{"compound": "Mg4Zn4Se3S5", "space_group": "P1", "method": "DFT (PBEsol)", "polycrystalline P-wave velocity [km/s]": 5.070, "polycrystalline transverse sound velocity [km/s]": 2.476, "Debye characteristic temperature from elastic data [K]": 295.2}
{"compound": "Ga2Al2N3Sb", "space_group": "Cmm2", "method": "PET-OMat-S (machine-learned potential)", "formation energy [eV atom⁻¹]": -0.2}
{"compound": "zincblende beryllium selenide", "space_group": "F-43m", "system": "(001) plane strained biaxially by -1.5%", "method": "DFT (PBEsol)", "mean phonon thermal conductivity κph at a temperature of 300 K [W m-1 K-1]": 116.1, "lattice thermal conductivity perpendicular to the c axis at 300 K [W m-1 K-1]": 115.3, "lattice thermal conductivity κL along c at 300 K [W m-1 K-1]": 117.7, "direction-averaged lattice contribution to the thermal conductivity at 300 K with every element isotopically pure [W m-1 K-1]": 282.7}
{"compound": "HfTiGaC", "space_group": "P-3m1", "method": "r2SCAN meta-GGA", "volume per atom [Å³/atom]": 15}
{"compound": "ZnSnBi2", "space_group": "I-42d", "method": "HSE06 hybrid DFT", "remark": "without LO-TO splitting", "highest optical phonon frequency at Γ [cm⁻¹]": 169}
{"compound": "Cu3Co4Ge2", "space_group": "P-3m1", "method": "DFT-LDA", "remark": "doubtful: it includes the strain energy of another functional's geometry", "formation energy [eV atom⁻¹]": -0.1}
{"compound": "Rh3Al", "space_group": "Pm-3m", "method": "DFT (PBEsol)", "D(E) averaged from about 0.2 eV below to about 0.2 eV above EF [states/eV per atom]": 0.957, "Fermi velocity averaged over the Fermi surface [10⁵ m/s]": 3.269, "direction-averaged Drude plasma frequency [eV]": 5.326, "bulk resistivity × MFP, directional mean [10⁻¹⁶ Ω m²]": 7.221}
{"compound": "chlorotrifluoromethane", "space_group": "Cmc2_1", "system": "at 4 GPa", "method": "r²SCAN+D3(BJ)", "remark": "without LO-TO splitting", "highest optical phonon frequency at Γ [cm⁻¹]": 1171}
{"compound": "KNaAg2Se2", "space_group": "P-3m1", "method": "HSE06 hybrid DFT", "volume per atom [Å³/atom]": 25}
{"compound": "Zr4WCr", "space_group": "P4/mmm", "method": "DFT (PBEsol)", "remark": "without LO-TO splitting", "highest optical phonon frequency at Γ [cm⁻¹]": 200}
{"compound": "AlBN2", "space_group": "Pm", "system": "at 2.5 GPa", "method": "rev-vdW-DF2", "calculated electronic band gap [eV]": 1.6}
{"compound": "full-Heusler TiPd2Sn", "method": "SevenNet-l3i5 (machine-learned potential)", "volume per atom [Å³/atom]": 17}
{"compound": "ordered Hg0.25Zn0.75Te", "space_group": "Cm", "method": "PET-OMAD-S (machine-learned potential)", "Debye characteristic temperature from elastic data [K]": 185.7}
{"compound": "Be2HgZnS4", "space_group": "Cm", "method": "r²SCAN+SOC", "remark": "doubtful: it includes the strain energy of another functional's geometry", "formation energy [eV atom⁻¹]": -0.8}
{"compound": "Na2CdSnS4", "space_group": "I-4", "method": "DD-r²SCANH", "calculated electronic band gap [eV]": 3.9}
{"compound": "AgCuIn2", "space_group": "I4/mmm", "method": "r2SCAN meta-GGA", "volume per atom [Å³/atom]": 19}